DFT results

Holes in InSeF (C2/m) was studied in HSE06 + spin-orbit coupling, where its absolute Seebeck coefficient S(T = 300 K) at doping level N = 1e+18 cm⁻³ equals 566 uV/K, its absolute Seebeck coefficient S(T = 300 K) at doping level N = 1e+19 cm⁻³ equals 369 uV/K, its absolute Seebeck coefficient S(T = 300 K) at doping level N = 1e+20 cm⁻³ equals 185 uV/K and its absolute Seebeck coefficient S(T = 300 K) at doping level N = 1e+21 cm⁻³ equals 50 uV/K. Ge1 Pt1 Se1 (Pca2$_{1}$) was studied in r²SCAN, where its E$_{f}$ equals -0.6 eV atom⁻¹.